Calculated properties

When the gas-phase reaction Hf(NMe2)3(iPr-amd) → Hf(NMe2)3 + iPr-amd (iPr-amd: N,N'-diisopropylacetamidinato) is calculated with a collision-limit estimate on ωB97M-V//PBE0-D3(BJ) (remark: not checked against measurements), the log10 of an upper bound on the high-pressure rate constant in s⁻¹ (200 °C) is -32.5, the log10 of an upper bound on the high-pressure rate constant in s⁻¹ (300 °C) is -23.1 and the log10 of an upper bound on the high-pressure rate constant in s⁻¹ (400 °C) is -16.5. When the gas-phase reaction SnH3F → SnH3 + F is calculated with a collision-limit estimate on ωB97M(2)//PBE0-D3(BJ) (remark: not checked against measurements), the log10 of an upper bound on the high-pressure rate constant in s⁻¹ (200 °C) is -37.2, the log10 of an upper bound on the high-pressure rate constant in s⁻¹ (300 °C) is -27.7 and the log10 of an upper bound on the high-pressure rate constant in s⁻¹ (400 °C) is -21.1. We ran a collision-limit estimate on r2SCAN-D4//PBE0-D3(BJ) on the gas-phase reaction WO(OEt)4 → WO(OEt)3 + OEt (remark: not checked against measurements) and found that its log10 of an upper bound on the high-pressure rate constant in s⁻¹ (200 °C) is -19.4, its log10 of an upper bound on the high-pressure rate constant in s⁻¹ (300 °C) is -12.3 and its log10 of an upper bound on the high-pressure rate constant in s⁻¹ (400 °C) is -7.4. When the gas-phase reaction TaF4Br → TaF4 + Br is calculated with a collision-limit estimate on r2SCAN-D4//PBE0-D3(BJ) (remark: not checked against measurements), the log10 of an upper bound on the high-pressure rate constant in s⁻¹ (200 °C) is -22.3, the log10 of an upper bound on the high-pressure rate constant in s⁻¹ (300 °C) is -15.5 and the log10 of an upper bound on the high-pressure rate constant in s⁻¹ (400 °C) is -10.7. We ran a collision-limit estimate on CCSD(T)//PBE0-D3(BJ) on the gas-phase reaction MoO(NMe2)4 → MoO(NMe2)3 + NMe2 (remark: not checked against measurements) and found that its log10 of an upper bound on the high-pressure rate constant in s⁻¹ (200 °C) is 2.6, its log10 of an upper bound on the high-pressure rate constant in s⁻¹ (300 °C) is 5.6 and its log10 of an upper bound on the high-pressure rate constant in s⁻¹ (400 °C) is 7.7. When the gas-phase reaction Se(vinyl)Cl → SeCl + vinyl is calculated with a collision-limit estimate on CCSD(T)//PBE0-D3(BJ) (remark: not checked against measurements), the log10 of an upper bound on the high-pressure rate constant in s⁻¹ (200 °C) is -14.7, the log10 of an upper bound on the high-pressure rate constant in s⁻¹ (300 °C) is -9.0 and the log10 of an upper bound on the high-pressure rate constant in s⁻¹ (400 °C) is -5.0. When the gas-phase reaction GaF3(CO) → GaF3 + CO is calculated with a collision-limit estimate on ωB97M(2)//PBE0-D3(BJ) (remark: not checked against measurements), the log10 of an upper bound on the high-pressure rate constant in s⁻¹ (200 °C) is 11.3, the log10 of an upper bound on the high-pressure rate constant in s⁻¹ (300 °C) is 12.2 and the log10 of an upper bound on the high-pressure rate constant in s⁻¹ (400 °C) is 12.8. When the gas-phase reaction YCl → Y + Cl is calculated with a collision-limit estimate on CCSD(T)//PBE0-D3(BJ) (remark: not checked against measurements; the program warned about an electronic state), the log10 of an upper bound on the high-pressure rate constant in s⁻¹ (200 °C) is -41.2, the log10 of an upper bound on the high-pressure rate constant in s⁻¹ (300 °C) is -31.4 and the log10 of an upper bound on the high-pressure rate constant in s⁻¹ (400 °C) is -24.5. When the gas-phase reaction Ba(MeCp)2 → Ba(MeCp) + MeCp is calculated with a collision-limit estimate on PBE0-D3(BJ) (remark: not checked against measurements), the log10 of an upper bound on the high-pressure rate constant in s⁻¹ (200 °C) is -18.9, the log10 of an upper bound on the high-pressure rate constant in s⁻¹ (300 °C) is -12.1 and the log10 of an upper bound on the high-pressure rate constant in s⁻¹ (400 °C) is -7.4. We ran a collision-limit estimate on CCSD(T)//PBE0-D3(BJ) on the gas-phase reaction Hf(SiH3)4 → Hf(SiH3)3 + SiH3 (remark: not checked against measurements) and found that its log10 of an upper bound on the high-pressure rate constant in s⁻¹ (200 °C) is -9.8, its log10 of an upper bound on the high-pressure rate constant in s⁻¹ (300 °C) is -4.9 and its log10 of an upper bound on the high-pressure rate constant in s⁻¹ (400 °C) is -1.5. We ran a collision-limit estimate on r2SCAN-D4//PBE0-D3(BJ) on the gas-phase reaction Mo(NtBu)2(NH2)2 → Mo(NtBu)2(NH2) + NH2 (remark: not checked against measurements) and found that its log10 of an upper bound on the high-pressure rate constant in s⁻¹ (200 °C) is -19.5, its log10 of an upper bound on the high-pressure rate constant in s⁻¹ (300 °C) is -12.8 and its log10 of an upper bound on the high-pressure rate constant in s⁻¹ (400 °C) is -8.2. When the gas-phase reaction Ge(mmp)2 → Ge(mmp) + mmp (mmp: 1-methoxy-2-methyl-2-propoxo) is calculated with a collision-limit estimate on ωB97M-V//PBE0-D3(BJ) (remark: not checked against measurements), the log10 of an upper bound on the high-pressure rate constant in s⁻¹ (200 °C) is -23.2, the log10 of an upper bound on the high-pressure rate constant in s⁻¹ (300 °C) is -15.4 and the log10 of an upper bound on the high-pressure rate constant in s⁻¹ (400 °C) is -9.9.